Within r2SCAN+rVV10, monoclinic HoErNCl$_{3}$ [C2/m] is found to have a volume of 21.6 Å³/atom.

sodalite-type Sr$_{4}$Al$_{6}$O$_{12}$Se was studied in r2SCAN, where its formation energy equals -3.24 eV/atom.

NbRh2Zn [Pmmn] was studied in r2SCAN, where its formation energy equals -0.55 eV/atom.

Within r2SCAN, Ca2Rh3IrGe4 [P-4m2] is found to have a resistivity times mean free path along worst axis of 22.8 ×10⁻¹⁶ Ω m².

Within r2SCAN+U, V5O9 [P1] is found to have a bulk modulus of 202 GPa.

Within r2SCAN, tetragonal Cr$_{3}$Rh$_{4}$Ga [I4/mmm] is found to have a states at the Fermi level of 0.99 per eV per atom.

Within r2SCAN, AgIrVO6 [P-31c] is found to have a net magnetic moment of 0.00 μB/atom.

Within r2SCAN+rVV10, monoclinic AsN [C2/m] is found to have an elastic constant (C44) of 2.9 GPa, an elastic constant (C55) of 3.6 GPa, an elastic constant (C66) of 31.2 GPa, an elastic constant (C15) of -0.9 GPa, an elastic constant (C25) of 1.4 GPa and an elastic constant (C35) of -0.7 GPa.

Within r2SCAN+U, tetragonal SrAcVO$_{4}$ [I4mm] is found to have an energy above hull of 0.0 meV/atom, a density of 7.23 g/cm³ and a formation energy with spin-orbit coupling of -3.201 eV/atom.

PrRh2Si2 [I4/mmm, no. 139] was studied in r2SCAN, where its electrons per atom (filled shells, Pr 5d) equals 2.2, its band centre from the Fermi level (filled shells, Pr 5d) equals -2.84 eV, its electrons per atom (filled shells, Rh 4d) equals 8.3, its band centre from the Fermi level (filled shells, Rh 4d) equals -3.38 eV, its electrons per atom (filled shells, Si 3p) equals 2.7 and its band centre from the Fermi level (filled shells, Si 3p) equals -3.77 eV.

orthorhombic MgScZr$_{2}$N$_{4}$ [Imma] was studied in r2SCAN, where its shear modulus equals 159 GPa, its Young's modulus equals 382 GPa, its Poisson ratio equals 0.20, its density equals 5.52 g/cm³, its hydrostatic bulk modulus equals 215 GPa and its universal anisotropy index equals 0.05.

monoclinic Eu$_{2}$VO$_{4}$ [C2/m] was studied in HSE06, where its sizes of the largest moments within atomic spheres (Eu) equals 6.43 μB and its sizes of the largest moments within atomic spheres (V) equals 1.25 μB.

BaPtCuIn5 [Imm2] was studied in r2SCAN, where its field gradient Vzz (Ba) equals 7.77 ×10²¹ V/m², its field gradient's asymmetry (Ba) equals 0.07, its quadrupole coupling size (Ba) equals 44.3 MHz, its highest NQR line (Ba) equals 22.2 MHz, its field gradient Vzz (Cu) equals 1.19 ×10²¹ V/m² and its field gradient's asymmetry (Cu) equals 0.43.

Within r2SCAN, CaGeSe2 [Pmc21] is found to have a distance to the next valence band of 0.04 eV.

monoclinic SnBiAs [C2/m] was studied in r2SCAN+rVV10, where its unscreened plasma energy of free electrons equals 4.50 eV, its least unscreened plasma energy over polarisations equals 3.99 eV, its lowest plasmon equals 15.28 eV, its sunlight absorbed by an opaque piece equals 44 %, its daylight through a 10 nm film equals 18 % and its width of hyperbolic range equals 0.00 eV.

Within r2SCAN+rVV10, Ag3SbBr2Cl6 [C2/m] is found to have an energy above hull of 43 meV/atom, a cohesive energy of 2.62 eV/atom, a density of 4.44 g/cm³ and a formation energy with spin-orbit coupling of -0.688 eV/atom.

Within r2SCAN, rhombohedral Sc$_{8}$Ge$_{3}$Se$_{4}$S [R$\bar{3}$m] is found to have a permittivity at 633 nm (ε1) of 5.8 and a permittivity at 633 nm (ε2) of 13.

tetragonal MoMnIr$_{2}$ [P4/mmm] was studied in r2SCAN, where its mean Bader basin volume (Mo) equals 12.6 Å³, its mean Bader basin volume (Mn) equals 9.8 Å³ and its mean Bader basin volume (Ir) equals 17.0 Å³.

monoclinic Na$_{2}$ErYTe$_{4}$ [P2/m] was studied in r2SCAN+rVV10, where its volume equals 30.8 Å³/atom.

trigonal LiCaPuCl$_{6}$ [P$\bar{3}$1c] was studied in r2SCAN+rVV10 shifted to the HSE06 gap, where its refractive index at long wavelengths equals 1.69, its electronic permittivity equals 2.87, its refractive index at 589 nm equals 1.71, its birefringence at long wavelengths equals 0.025, its birefringence at 589 nm equals 0.027 and its Abbe number equals 52.

Within r2SCAN+U, triclinic LaAg$_{2}$CuF$_{8}$ [P$\bar{1}$] is found to have a formation energy of -2.44 eV/atom.

monoclinic Ti$_{4}$W$_{2}$Al$_{3}$C$_{3}$ [C2/c] was studied in r2SCAN (remark: metallic, and in good metals electrons carry most of the heat), where its bulk over shear modulus equals 1.37, its longitudinal sound speed equals 7.13 km/s, its transverse sound speed equals 4.33 km/s, its mean sound speed equals 4.79 km/s, its Debye temperature equals 600 K and its minimum lattice thermal conductivity equals 1.6 W/(m K).

Within r2SCAN, orthorhombic Y$_{2}$IrPdIn$_{4}$ [Amm2] is found to have a mean Bader basin volume (Y) of 16.7 Å³, a mean Bader basin volume (Ir) of 26.8 Å³, a mean Bader basin volume (Pd) of 23.4 Å³ and a mean Bader basin volume (In) of 22.9 Å³.

Within r2SCAN, hexagonal YNi$_{2}$Ga$_{3}$ [P6/mmm] is found to have an elastic constant (C11) of 209 GPa, an elastic constant (C12) of 71.6 GPa, an elastic constant (C13) of 82.1 GPa, an elastic constant (C33) of 258 GPa and an elastic constant (C44) of 82.1 GPa.

trigonal Bi$_{2}$SbTe$_{3}$ [P$\bar{3}$m1] was studied in r2SCAN+rVV10, where its colour CIELAB (L*) equals 87, its colour CIELAB (a*) equals -1, its colour CIELAB (b*) equals -3 and its colour CIELAB (C*) equals 4.

Within r2SCAN, triclinic MnPd$_{4}$Au$_{2}$ [P1] is found to have a states at the Fermi level per eV per atom of its element (Mn 3d) of 0.085, a states at the Fermi level per eV per atom of its element (Pd 4d) of 0.38 and a states at the Fermi level per eV per atom of its element (Au 5d) of 0.092.

Within r2SCAN, tetragonal LiAcAsH [P4/nmm] is found to have an electron density of states mass of 0.65 m_e, an effective density of conduction states at 300 K of 1.3e+19 per cm³, a distance to the next conduction band of 1.19 eV, a hole mass of 0.51 m_e, a hole density of states mass of 0.84 m_e and an effective density of valence states at 300 K of 1.9e+19 per cm³.

Within r2SCAN+rVV10, C8H10N4O5 [P-1] is found to have an electrons per atom (filled shells, N 2p) of 3.2 and a band centre from the valence band top (filled shells, N 2p) of -5.76 eV.

Within r2SCAN, orthorhombic Cu$_{4}$Au$_{4}$Zn$_{3}$ [Immm] is found to have a resistivity times mean free path along worst axis of 10.8 ×10⁻¹⁶ Ω m².

Within r2SCAN+rVV10, C11H21O2P [P-1] is found to have a computed least direct gap of 4.38 eV.

Within r2SCAN, orthorhombic Ag$_{3}$SnF$_{8}$ [C222] is found to have a plasma frequency of 0.58 eV, a rms Fermi velocity of 0.73 ×10⁵ m/s, a resistivity times mean free path of 143 ×10⁻¹⁶ Ω m², a lowest plasma frequency of 0.19 eV, a highest plasma frequency of 0.78 eV and a resistivity times mean free path along best axis of 88.2 ×10⁻¹⁶ Ω m².

cubic Fe$_{7}$PtN$_{2}$ [Fm$\bar{3}$m] was studied in r2SCAN, where its absorption of a small sphere in water (400 to 700 nm) equals 14 μm²/μm³ and its absorption of a small sphere in water (700 to 1350 nm) equals 5.3 μm²/μm³.